Relaxed structures from a DFT study of Ga on Al's site near the interface of amorphous Al2O3 on amorphous In3GaZn2O8

They can include metastable forms and reference structures, such as a clean host or a free molecule. Learned potentials proposed many of the starting structures, and made any amorphous part.

A periodic cell (Al51Ga11In30O158Zn20), relaxed in r2SCAN:
270
Lattice="11 0 0 0 11 0 0 0 26.1985" pbc="T T T"
O 0.343 10.05 0.156
O 7.493 9.358 0.295
In 8.22 3.458 0.452
O 5.44 7.047 0.517
Zn 6.843 0.144 0.746
In 2.536 3.653 0.682
Zn 3.601 0.29 0.753
O 9.229 5.141 1.017
Ga 5.688 5.21 1.075
In 3.399 7.399 1.063
In 9.347 9.049 1.122
O 5.95 3.148 1.181
O 1.206 7.74 1.192
O 3.809 5.151 1.45
In 0.102 5.942 1.473
Zn 0.037 2.317 1.641
O 3.249 9.607 1.679
O 9.171 2.193 1.755
O 3.278 1.962 1.944
Zn 1.303 9.709 1.938
O 1.01 3.906 2.292
O 5.819 0.053 2.421
O 9.434 7.433 2.436
O 0.85 0.717 2.598
O 8.853 10.464 2.61
Zn 8.443 5.681 2.716
In 5.316 2.064 2.809
O 6.507 5.629 2.758
O 3.893 7.235 3.125
Zn 4.109 5.151 3.43
Ga 2.329 1.474 3.494
In 4.276 9.404 3.524
Ga 10.311 0.025 3.572
Zn 8.864 2.69 3.568
O 0.565 6.449 3.637
O 0.244 9.382 3.653
O 7.15 1.918 3.947
O 9.43 4.473 4.034
Ga 10.198 7.69 4.138
In 7.254 10.655 4.148
O 4.713 3.49 4.221
O 6.142 8.88 4.199
O 3.546 0.305 4.279
In 0.642 4.374 4.344
Zn 2.306 7.083 4.295
O 10.057 1.476 4.629
In 6.43 6.856 4.593
O 2.652 5.251 4.835
O 1.781 2.53 4.901
O 8.545 7.103 5.044
O 2.964 8.667 5.223
Zn 1.202 9.442 5.38
In 6.321 2.839 5.638
O 8.864 10.138 5.57
O 6.854 4.958 5.692
O 10.862 8.056 5.916
O 6.349 0.447 5.988
Zn 4.314 0.455 6.045
In 8.961 4.975 6.08
In 3.168 3.849 6.186
O 0.108 4.802 6.333
O 5.165 6.899 6.282
In 9.17 1.015 6.491
Zn 1.192 1.553 6.541
O 4.523 2.328 6.622
O 8.144 2.923 6.755
In 8.897 8.391 6.865
O 1.216 10.621 6.857
Zn 0.4 6.532 7.085
In 3.896 8.229 7.13
Zn 5.874 5.451 7.331
O 10.634 1.919 7.555
O 4.3 10.274 7.619
O 2.131 2.826 7.736
O 9.377 6.407 7.675
O 1.799 7.733 7.881
O 7.173 8.718 7.992
In 6.434 10.739 8.007
O 4.185 4.693 8.084
Ga 0.948 9.447 8.217
O 8.362 0.526 8.393
In 4.004 2.536 8.708
O 10.19 9.14 8.786
O 5.958 1.701 8.912
In 7.793 2.76 8.858
O 6.844 4.809 8.931
In 0.397 3.017 9.098
Zn 8.65 5.588 9.273
O 4.378 8.015 9.25
O 9.462 3.841 9.707
Zn 2.298 7.491 9.825
O 1.817 9.647 9.845
In 6.571 8.159 9.924
In 3.953 10.102 9.864
O 3.26 1.073 10.006
In 4.838 5.199 10.061
In 9.289 0.076 10.176
O 6.075 10.203 10.193
Ga 10.172 8.045 10.339
O 10.864 1.357 10.412
O 1.846 3.732 10.399
O 8.516 7.199 10.417
O 0.544 6.899 10.624
Zn 1.5 0.434 10.67
O 4.644 3.244 10.722
Zn 5.971 1.624 10.91
O 7.969 1.671 10.876
O 3.219 6.304 11.072
O 6.024 6.496 11.168
O 9.869 9.514 11.511
Ga 3.016 2.743 11.57
In 9.254 2.959 11.851
In 1.446 5.306 11.851
O 3.738 9.546 12.002
Zn 7.885 6.395 12.15
O 2.116 1.285 12.332
In 4.493 7.49 12.304
O 10.84 4.05 12.441
O 7.967 4.54 12.592
O 5.306 1.246 12.671
O 6.256 8.588 12.672
Zn 5.526 10.362 12.773
O 2.908 4.074 12.851
O 10.02 1.415 13.284
Ga 9.934 8.973 13.291
O 8.713 7.576 13.501
Ga 0.837 1.457 13.6
In 2.459 9.512 13.636
O 0.638 8.394 13.712
O 3.397 7.573 14.007
O 0.953 5.671 14.059
Ga 5.902 2.076 14.171
O 5.684 3.924 14.232
Al 10.966 4.25 14.169
Al 7.528 4.241 14.274
O 7.71 2.439 14.449
Zn 3.848 4.511 14.364
In 7.146 8.548 14.57
O 1.284 10.963 14.58
O 0.925 2.894 14.736
O 6.367 10.498 14.653
O 9.411 9.943 14.803
Al 0.771 7.123 14.946
O 9.446 4.519 15.043
In 9.151 1.101 15.195
O 7.28 5.748 15.329
O 3.063 9.438 15.716
O 10.221 7.296 15.845
Al 3.648 7.694 15.846
O 5.258 1.618 15.898
O 4.051 5.822 15.889
Al 8.971 6.023 15.928
O 5.623 7.739 15.927
O 1.925 6.949 16.244
Al 6.156 0.112 16.271
O 3.014 3.578 16.253
Al 9.769 8.997 16.298
Al 1.814 10.568 16.272
Al 5.773 5.92 16.375
Al 1.221 2.678 16.499
O 8.086 8.504 16.621
O 10.381 2.095 16.689
Al 2.373 5.237 16.662
O 7.841 0.44 16.777
O 2.087 1.194 16.843
Al 4.562 2.934 16.903
O 0.634 4.367 16.999
O 0.264 9.78 16.959
O 5.746 4.251 17.197
Al 9.759 3.634 17.352
O 5.491 9.905 17.371
O 8.884 5.229 17.512
Al 6.533 8.341 17.484
O 8.033 2.945 17.813
O 3.852 7.828 17.848
O 6.62 6.488 17.96
Al 7.269 4.531 18.092
O 2.571 10.34 18.215
Al 7.926 1.282 18.328
Al 4.073 9.489 18.327
O 4.239 2.115 18.404
O 2.514 5.345 18.425
Al 2.576 1.231 18.676
O 1.413 2.625 18.743
Al 0.813 9.708 18.698
Al 2.664 7.028 18.869
Al 1.034 4.426 19.021
O 6.476 0.664 19.133
O 10.2 3.566 19.15
O 1.325 8.092 19.177
O 6.822 8.642 19.242
O 9.316 0.943 19.379
O 0.004 5.844 19.387
O 10.16 9.149 19.354
Al 10.881 1.909 19.522
O 0.762 0.264 19.61
Al 7.236 6.924 19.695
O 7.514 4.859 19.836
Al 5.124 1.679 19.92
Al 9.422 5.122 19.949
Al 10.7 7.496 19.955
O 8.942 6.913 20.124
O 4.487 9.544 20.108
Al 6.361 10.101 20.276
Al 9.476 10.43 20.311
O 3.354 1.087 20.371
O 3.345 6.81 20.475
O 6.034 2.914 20.886
O 1.668 4.355 20.861
O 5.97 6.497 20.881
O 7.956 10.27 21.105
O 0.39 1.988 21.257
Al 6.155 4.708 21.251
Ga 4.729 7.837 21.318
O 5.568 0.519 21.358
Al 2.936 5.413 21.435
Al 3.836 10.745 21.445
Al 0.934 0.312 21.55
O 9.807 4.694 21.617
O 2.149 9.99 21.558
O 0.408 7.34 21.674
O 10.442 10.398 21.793
O 4.398 4.578 21.907
O 6.031 8.984 21.965
Al 1.335 3.136 22.125
Al 6.467 1.825 22.321
Al 1.678 8.47 22.363
Al 0.132 5.679 22.571
O 8.167 2.326 22.698
O 3.424 8.045 22.724
Al 7.439 9.663 22.684
O 7.156 4.883 22.815
O 2.81 2.7 23.03
Al 8.811 4.11 22.983
O 2.099 5.865 22.983
O 3.968 0.09 23.251
O 1.116 0.682 23.398
O 0.443 3.971 23.353
O 8.829 8.861 23.452
Al 10.262 9.927 23.458
O 6.966 0.17 23.579
Al 4.177 3.78 23.575
O 5.585 2.629 23.683
O 9.787 5.92 23.753
Al 2.743 1.146 23.921
O 0.698 8.922 23.856
Al 3.285 6.793 23.974
O 4.645 5.673 24.146
Al 8.482 1.498 24.264
Al 6.418 5.617 24.261
Al 5.325 10.732 24.339
Al 9.053 7.331 24.411
O 9.815 0.315 24.504
O 9.256 3.369 24.656
O 7.33 7.056 24.746
O 5.337 9.104 24.811
Al 10.993 3.781 25.023
Al 0.563 0.579 25.273
O 2.52 7.584 25.311
O 3.928 3.281 25.352
O 2.36 0.649 25.545
Al 5.636 2.563 25.59
O 6.581 4.547 25.636
Al 0.866 8.358 25.637
O 7.425 1.738 25.683
O 10.109 7.797 25.739
O 5.146 0.757 25.799
Al 6.381 8.193 25.79
O 0.393 2.264 25.883
O 0.98 4.888 25.986

A periodic cell (Al51Ga11In30O158Zn20), relaxed in HSE06:
270
Lattice="11 0 0 0 11 0 0 0 26.1985" pbc="T T T"
O 0.301 10.045 0.228
O 7.523 9.449 0.288
In 8.235 3.519 0.384
O 5.428 7.128 0.41
In 2.551 3.736 0.662
Zn 6.895 0.222 0.791
Zn 3.586 0.332 0.765
O 9.183 5.184 1.013
Ga 5.702 5.289 1.007
O 6.007 3.24 1.127
In 3.419 7.447 1.133
In 9.38 9.087 1.099
O 1.279 7.704 1.155
O 3.839 5.211 1.42
In 0.061 6.001 1.421
Zn 0.047 2.385 1.629
O 9.175 2.259 1.703
O 3.259 9.664 1.754
O 3.295 2.029 1.916
Zn 1.322 9.716 1.964
O 1.025 3.96 2.275
O 5.848 0.137 2.427
O 9.461 7.474 2.409
O 0.866 0.78 2.591
O 8.86 10.495 2.596
O 6.493 5.735 2.699
Zn 8.435 5.724 2.73
In 5.367 2.137 2.755
O 3.923 7.261 3.157
Zn 4.14 5.169 3.424
Ga 10.324 0.072 3.533
Ga 2.352 1.535 3.486
Zn 8.877 2.708 3.538
O 0.574 6.489 3.613
O 0.248 9.427 3.647
In 4.25 9.447 3.591
O 7.162 1.96 3.944
O 9.428 4.5 4.016
Ga 10.205 7.718 4.118
O 4.75 3.502 4.162
O 6.132 8.94 4.185
In 7.257 10.707 4.158
O 3.519 0.34 4.3
In 0.649 4.425 4.313
Zn 2.318 7.087 4.309
O 10.037 1.484 4.619
In 6.427 6.917 4.586
O 2.677 5.255 4.833
O 1.773 2.576 4.892
O 8.535 7.145 4.998
O 2.936 8.689 5.232
Zn 1.18 9.477 5.402
In 6.307 2.883 5.612
O 8.827 10.178 5.593
O 6.853 5.001 5.661
O 10.834 8.089 5.896
O 6.35 0.5 5.995
Zn 4.328 0.513 6.053
In 8.957 4.976 6.057
In 3.101 3.893 6.247
O 0.11 4.858 6.28
O 5.162 6.941 6.263
In 9.154 1.053 6.492
Zn 1.161 1.591 6.536
O 4.511 2.401 6.606
O 8.106 2.952 6.749
In 8.884 8.408 6.838
O 1.157 10.655 6.88
Zn 0.367 6.571 7.076
In 3.888 8.253 7.125
Zn 5.858 5.469 7.305
O 10.594 2.053 7.492
O 9.341 6.408 7.636
O 4.323 10.282 7.597
O 2.123 2.818 7.767
O 1.784 7.759 7.865
O 7.179 8.739 7.965
In 6.446 10.754 8.003
O 4.164 4.713 8.074
Ga 0.932 9.467 8.235
O 8.367 0.555 8.404
In 4.007 2.522 8.704
O 10.182 9.131 8.787
O 5.961 1.712 8.927
In 7.781 2.774 8.853
O 6.818 4.818 8.908
In 0.362 2.998 9.126
O 4.382 8.016 9.213
Zn 8.632 5.587 9.252
O 9.43 3.834 9.72
Zn 2.252 7.511 9.821
O 1.834 9.63 9.842
In 6.556 8.136 9.865
In 3.972 10.077 9.859
O 3.298 1.03 9.964
In 4.793 5.215 10.04
In 9.267 0.09 10.2
O 6.084 10.163 10.17
O 10.897 1.284 10.327
Ga 10.132 8.057 10.344
O 1.793 3.775 10.399
O 8.488 7.193 10.404
O 0.502 6.91 10.628
Zn 1.555 0.437 10.67
O 4.591 3.262 10.705
Zn 5.948 1.646 10.927
O 7.97 1.68 10.893
O 3.188 6.325 11.046
O 5.988 6.505 11.127
O 9.827 9.516 11.521
Ga 2.966 2.838 11.584
In 9.2 2.971 11.905
In 1.393 5.342 11.854
O 3.725 9.525 12.016
Zn 7.842 6.42 12.158
O 2.11 1.361 12.306
In 4.472 7.471 12.296
O 10.838 3.99 12.438
O 7.95 4.558 12.63
O 5.348 1.218 12.688
O 6.219 8.533 12.722
Zn 5.519 10.327 12.796
O 2.906 4.165 12.851
O 10.044 1.416 13.317
Ga 9.919 8.973 13.309
O 8.689 7.593 13.506
Ga 0.864 1.455 13.617
O 0.624 8.396 13.74
In 2.471 9.442 13.67
O 0.858 5.694 13.984
O 3.411 7.518 14.015
Ga 5.907 2.036 14.207
Al 10.964 4.223 14.163
O 5.677 3.878 14.256
Al 7.512 4.21 14.301
O 7.718 2.411 14.442
Zn 3.841 4.47 14.409
In 7.122 8.513 14.598
O 1.374 10.965 14.571
O 0.972 2.905 14.742
O 6.367 10.466 14.666
O 9.431 9.941 14.827
Al 0.748 7.097 14.949
O 9.463 4.478 15.068
In 9.159 1.089 15.218
O 7.287 5.683 15.376
O 3.071 9.374 15.728
O 5.263 1.574 15.932
O 4.058 5.772 15.938
O 10.205 7.257 15.856
Al 3.64 7.627 15.87
Al 8.978 5.967 15.961
O 5.628 7.669 15.95
O 1.923 6.876 16.208
Al 6.164 0.067 16.286
O 3.029 3.543 16.306
Al 9.769 8.964 16.304
Al 1.839 10.529 16.284
Al 5.775 5.851 16.415
Al 1.251 2.658 16.508
O 8.079 8.471 16.614
O 10.417 2.073 16.673
Al 2.395 5.213 16.742
O 7.843 0.404 16.78
O 2.073 1.156 16.878
O 0.295 9.71 16.935
Al 4.553 2.862 16.972
O 0.675 4.331 17.052
O 5.747 4.177 17.24
Al 9.797 3.593 17.366
O 5.505 9.849 17.361
O 8.911 5.175 17.542
Al 6.531 8.289 17.483
O 8.066 2.888 17.771
O 3.864 7.764 17.892
O 6.637 6.405 17.973
Al 7.293 4.45 18.099
O 2.575 10.266 18.19
Al 7.91 1.245 18.331
Al 4.093 9.439 18.331
O 4.202 2.025 18.46
O 2.555 5.337 18.495
Al 2.539 1.145 18.719
Al 0.848 9.61 18.673
O 1.429 2.586 18.806
Al 2.773 6.986 19.044
Al 1.103 4.384 19.085
O 6.466 0.65 19.157
O 10.203 3.503 19.165
O 1.357 8.005 19.211
O 6.819 8.57 19.231
O 9.323 0.891 19.34
O 10.16 9.091 19.27
O 0.772 0.218 19.534
Al 10.876 1.861 19.51
O 0.036 5.763 19.46
Al 7.215 6.869 19.666
O 7.548 4.668 19.855
Al 9.432 5.04 19.941
Al 10.664 7.444 19.914
Al 5.056 1.542 19.975
O 8.914 6.811 20.025
O 4.524 9.567 20.051
Al 9.452 10.359 20.234
Al 6.316 10.004 20.28
O 3.307 0.943 20.432
O 3.449 6.749 20.661
O 1.792 4.298 20.918
O 6.017 6.31 20.857
O 5.891 2.854 20.969
O 7.939 10.233 21.036
O 0.388 1.901 21.264
Al 6.25 4.59 21.264
Al 0.911 0.196 21.417
O 5.569 0.415 21.403
Al 3.754 10.478 21.442
O 2.022 9.844 21.522
O 9.828 4.643 21.629
O 0.112 7.444 21.636
Al 2.885 5.453 21.69
O 10.368 10.416 21.721
Ga 4.915 7.49 21.762
O 6.159 8.848 21.976
Al 1.306 3.085 22.094
Al 6.494 1.71 22.288
O 4.298 4.563 22.294
Al 1.651 8.17 22.397
Al 0.071 5.77 22.52
Al 7.559 9.63 22.637
O 8.145 2.316 22.705
O 3.496 8.396 22.677
O 7.185 4.845 22.823
O 1.833 6.305 22.825
O 2.673 2.378 23.03
Al 8.833 4.118 23.001
O 0.585 4.04 23.345
O 3.949 10.935 23.272
O 0.938 0.388 23.441
Al 10.433 10.026 23.422
Al 4.076 3.329 23.512
O 8.95 8.925 23.469
O 7.04 0.112 23.58
O 5.532 2.33 23.689
O 9.754 5.899 23.748
O 5.097 6.706 23.668
Al 2.579 0.804 23.86
O 0.694 8.802 23.878
Al 6.506 5.802 24.159
Al 8.482 1.478 24.253
Al 4.081 8.029 24.272
Al 5.383 10.889 24.315
Al 9.202 7.399 24.402
O 9.784 0.32 24.585
O 9.319 3.369 24.629
O 7.5 7.132 24.826
O 5.337 9.186 24.844
Al 0.055 3.806 24.98
O 3.957 3.375 25.298
Al 0.486 0.574 25.37
O 2.76 8.011 25.388
O 2.307 0.541 25.541
O 6.448 4.646 25.495
O 7.418 1.809 25.647
Al 5.651 2.613 25.58
Al 0.948 8.392 25.636
O 5.158 0.789 25.841
O 10.197 7.763 25.802
Al 6.5 8.24 25.797
O 0.451 2.294 25.87
O 0.979 4.917 25.99

A periodic cell (Al51Ga11In30O158Zn20, charge -1, net moment 1 μB), relaxed in HSE06:
270
Lattice="11 0 0 0 11 0 0 0 26.1985" pbc="T T T"
O 0.306 10.051 0.209
O 7.527 9.457 0.267
In 8.22 3.532 0.388
O 5.418 7.137 0.388
In 2.55 3.738 0.657
Zn 6.915 0.233 0.79
Zn 3.589 0.336 0.762
O 9.184 5.196 0.989
Ga 5.696 5.297 0.995
O 6.002 3.24 1.111
In 3.41 7.454 1.127
O 1.268 7.707 1.139
In 9.38 9.087 1.094
O 3.834 5.219 1.405
In 0.067 5.992 1.425
Zn 0.04 2.385 1.627
O 9.166 2.268 1.694
O 3.254 9.665 1.741
O 3.285 2.032 1.905
Zn 1.317 9.723 1.962
O 1.015 3.968 2.26
O 5.847 0.146 2.404
O 9.458 7.476 2.401
O 0.857 0.781 2.582
O 8.856 10.505 2.576
In 5.363 2.141 2.748
O 6.493 5.736 2.674
Zn 8.434 5.73 2.717
O 3.908 7.263 3.149
Zn 4.138 5.178 3.42
Ga 10.314 0.07 3.537
Ga 2.345 1.534 3.483
Zn 8.87 2.71 3.537
O 0.569 6.488 3.604
O 0.242 9.427 3.642
In 4.237 9.443 3.593
O 7.156 1.961 3.941
O 9.422 4.505 4.003
O 4.748 3.508 4.148
Ga 10.201 7.717 4.116
O 6.131 8.937 4.157
In 7.246 10.709 4.153
O 3.516 0.341 4.291
In 0.642 4.423 4.31
Zn 2.31 7.088 4.319
O 10.034 1.491 4.614
In 6.423 6.917 4.584
O 2.668 5.253 4.823
O 1.766 2.576 4.888
O 8.534 7.145 4.994
O 2.931 8.69 5.236
Zn 1.173 9.48 5.404
In 6.296 2.885 5.611
O 8.829 10.18 5.579
O 6.843 5.003 5.657
O 10.834 8.086 5.896
O 6.34 0.495 5.994
Zn 4.318 0.511 6.054
In 8.949 4.979 6.053
In 3.089 3.905 6.255
O 0.101 4.856 6.278
O 5.163 6.953 6.269
In 9.141 1.055 6.487
Zn 1.157 1.589 6.536
O 4.496 2.402 6.601
O 8.101 2.956 6.748
In 8.876 8.412 6.835
O 1.155 10.653 6.887
Zn 0.359 6.568 7.084
In 3.878 8.253 7.14
Zn 5.855 5.478 7.307
O 10.588 2.035 7.501
O 9.336 6.413 7.639
O 4.311 10.289 7.614
O 2.11 2.823 7.773
O 1.772 7.755 7.884
O 7.177 8.752 7.977
In 6.436 10.76 8.012
O 4.159 4.712 8.076
Ga 0.923 9.464 8.243
O 8.355 0.568 8.409
In 4 2.522 8.701
O 10.172 9.139 8.81
O 5.95 1.711 8.933
In 7.777 2.778 8.855
O 6.814 4.819 8.915
In 0.35 2.999 9.124
O 4.374 8.016 9.234
Zn 8.626 5.593 9.253
O 9.427 3.842 9.742
Zn 2.248 7.504 9.837
In 6.549 8.133 9.871
O 1.82 9.639 9.855
In 3.955 10.09 9.864
O 3.269 1.052 9.985
In 4.793 5.218 10.04
In 9.248 0.081 10.206
O 6.068 10.164 10.211
O 10.861 1.308 10.367
O 1.766 3.764 10.422
O 8.488 7.188 10.426
Ga 10.133 8.056 10.361
Zn 1.517 0.437 10.677
O 4.587 3.265 10.711
O 0.504 6.911 10.667
Zn 5.946 1.674 10.934
O 7.96 1.691 10.915
O 3.184 6.311 11.063
O 5.993 6.492 11.154
O 9.836 9.511 11.549
Ga 2.958 2.81 11.571
In 9.223 2.969 11.907
In 1.387 5.328 11.878
O 3.722 9.51 12.019
Zn 7.842 6.415 12.175
O 2.101 1.338 12.319
In 4.472 7.46 12.302
O 10.818 4.011 12.511
O 5.334 1.201 12.686
O 7.975 4.559 12.697
O 6.222 8.526 12.744
Zn 5.537 10.315 12.728
O 2.886 4.129 12.854
Ga 9.929 8.953 13.324
O 10.051 1.425 13.354
O 8.692 7.576 13.539
Ga 0.874 1.443 13.641
In 2.476 9.432 13.67
O 0.629 8.378 13.771
O 0.894 5.673 14.044
O 3.412 7.511 14.023
Ga 5.903 1.958 14.226
Al 0 4.203 14.237
O 5.623 3.814 14.259
Al 7.4 4.169 14.3
Zn 3.796 4.418 14.426
O 7.703 2.402 14.481
In 7.138 8.549 14.602
O 1.373 10.942 14.582
O 6.382 10.504 14.665
O 1.01 2.876 14.78
O 9.428 9.929 14.839
Al 0.761 7.088 14.984
In 9.176 1.089 15.241
O 9.584 4.415 15.292
O 7.305 5.61 15.409
O 3.095 9.371 15.733
O 4.064 5.763 15.931
O 10.213 7.247 15.885
Al 3.653 7.622 15.865
O 5.648 7.653 15.94
O 5.269 1.556 15.966
Al 8.984 5.961 16.01
O 1.942 6.887 16.241
Al 6.183 0.06 16.305
O 3.05 3.536 16.321
Al 9.776 8.957 16.314
Al 1.855 10.515 16.285
Al 5.774 5.84 16.427
Al 1.28 2.641 16.555
O 8.086 8.454 16.622
O 10.45 2.049 16.713
Al 2.413 5.213 16.748
O 7.865 0.389 16.793
O 2.115 1.136 16.877
O 0.308 9.701 16.935
Al 4.563 2.852 16.989
O 0.716 4.341 17.056
Al 9.811 3.636 17.262
O 5.743 4.173 17.26
O 5.519 9.834 17.36
Al 6.535 8.273 17.484
O 8.913 5.213 17.617
O 8.077 2.898 17.726
O 3.887 7.754 17.894
O 6.628 6.405 17.977
Al 7.298 4.443 18.104
O 2.585 10.249 18.197
Al 7.921 1.265 18.323
Al 4.104 9.429 18.327
O 4.204 2.021 18.477
O 2.575 5.335 18.502
Al 2.546 1.129 18.723
Al 0.857 9.609 18.671
O 1.447 2.586 18.767
Al 2.778 6.987 19.038
O 6.473 0.662 19.144
O 10.221 3.516 19.113
Al 1.099 4.388 19.06
O 1.363 8.006 19.209
O 6.825 8.568 19.23
O 9.324 0.903 19.337
O 10.164 9.098 19.263
O 0.05 5.777 19.448
O 0.781 0.228 19.508
Al 10.876 1.874 19.46
Al 7.217 6.868 19.668
O 7.543 4.657 19.857
Al 9.437 5.042 19.887
Al 10.664 7.449 19.907
Al 5.059 1.538 19.981
O 8.916 6.814 20.017
O 4.53 9.566 20.046
Al 9.453 10.369 20.224
Al 6.321 10.003 20.274
O 3.301 0.935 20.44
O 3.453 6.757 20.657
O 1.793 4.3 20.902
O 6.018 6.308 20.852
O 5.891 2.848 20.971
O 7.942 10.239 21.027
O 0.393 1.913 21.225
Al 6.248 4.586 21.26
Al 0.919 0.211 21.395
O 5.573 0.409 21.392
Al 3.75 10.464 21.441
O 2.014 9.84 21.499
O 9.827 4.651 21.592
O 0.107 7.454 21.628
Al 2.885 5.453 21.674
O 10.375 10.431 21.704
Ga 4.919 7.49 21.758
O 6.167 8.845 21.965
Al 1.299 3.091 22.077
Al 6.503 1.7 22.29
O 4.302 4.567 22.278
Al 1.649 8.177 22.385
Al 0.064 5.774 22.493
Al 7.558 9.64 22.63
O 8.152 2.325 22.689
O 3.499 8.412 22.665
O 7.184 4.851 22.814
O 1.83 6.307 22.804
O 2.671 2.395 23.015
Al 8.839 4.138 22.977
O 0.569 4.042 23.326
O 3.947 10.945 23.261
O 0.946 0.402 23.414
Al 10.438 10.039 23.405
Al 4.079 3.337 23.5
O 8.954 8.937 23.452
O 7.03 0.121 23.559
O 5.532 2.335 23.678
O 9.741 5.905 23.717
O 5.09 6.71 23.653
Al 2.582 0.821 23.848
O 0.697 8.815 23.862
Al 6.503 5.81 24.149
Al 8.512 1.525 24.251
Al 4.078 8.035 24.264
Al 5.381 10.897 24.307
Al 9.198 7.407 24.383
O 9.792 0.336 24.565
O 9.317 3.374 24.611
O 7.495 7.145 24.804
O 5.337 9.192 24.827
Al 0.054 3.808 24.971
O 3.957 3.381 25.283
Al 0.491 0.579 25.363
O 2.754 8.013 25.372
O 2.31 0.555 25.527
O 6.444 4.656 25.483
O 7.422 1.818 25.631
Al 5.648 2.613 25.57
Al 0.943 8.399 25.624
O 5.157 0.795 25.827
O 10.192 7.775 25.777
Al 6.499 8.25 25.786
O 0.44 2.297 25.859
O 0.98 4.92 25.972
